formula, space group, system, functional, remark, result
hexagonal GaN, -, "complex formed by fluorine at an interstitial site and lithium incorporated on the gallium sublattice, defect charge of -1", r2SCAN meta-GGA, "such values missed their lab check, which had only other elements", initial-state Ga 2p binding-energy shift from the perfect crystal (mean over 2 atoms 3.4 Å from the defect's centre) -0.62 eV
beta-Ga2O3, -, "complex formed by magnesium incorporated on the gallium sublattice and aluminum incorporated on the gallium sublattice, q = -1, 6-fold coordinated Ga site, host Ga–O bond lengths 1.94–2.08 Å", r2SCAN meta-GGA, "such values missed their lab check, which had only other elements", "initial-state Ga 2p binding-energy shift from the perfect crystal (one atom 2.7 Å from the defect's centre) -0.42 eV; initial-state Ga 2p binding-energy shift from the perfect crystal (one atom 2.9 Å from the defect's centre) -0.49 eV; initial-state Ga 2p binding-energy shift from the perfect crystal (one atom 4.0 Å from the defect's centre) -0.27 eV; initial-state Ga 2p binding-energy shift from the perfect crystal (one atom 4.5 Å from the defect's centre, the lower in value of 2 sorts there) -0.47 eV; initial-state Ga 2p binding-energy shift from the perfect crystal (one atom 4.5 Å from the defect's centre, the higher in value of 2 sorts there) -0.24 eV"
zinc-blende GaAs, F-43m, "iridium incorporated on the gallium sublattice, defect charge of +2", r2SCAN meta-GGA, "such values missed their lab check, which had only other elements; one k-point can split like atoms by about 0.3 eV", initial-state Ga 2p binding-energy shift from the perfect crystal (mean over 11 atoms 4.0 Å from the defect's centre) 0.43 eV
CuAu-I ordered InGaAs2, P-4m2, "Be on Ga's site next to interstitial H, In and Ga in alternate (001) planes (the real alloy is mostly random), charge 0", r2SCAN meta-GGA, "such values missed their lab check, which had only other elements; one k-point can split like atoms by about 0.3 eV", initial-state Ga 2p binding-energy shift from the perfect crystal (one atom 3.9 Å from the defect's centre) -0.04 eV; initial-state In 3d binding-energy shift from the perfect crystal (mean over 2 atoms 4.0 Å from the defect's centre) 0.05 eV; initial-state Ga 2p binding-energy shift from the perfect crystal (one atom 4.1 Å from the defect's centre) 0.03 eV; initial-state In 3d binding-energy shift from the perfect crystal (one atom 4.2 Å from the defect's centre) 0.01 eV; initial-state In 3d binding-energy shift from the perfect crystal (mean over 2 atoms 4.5 Å from the defect's centre) -0.03 eV; initial-state Ga 2p binding-energy shift from the perfect crystal (one atom 4.5 Å from the defect's centre) -0.08 eV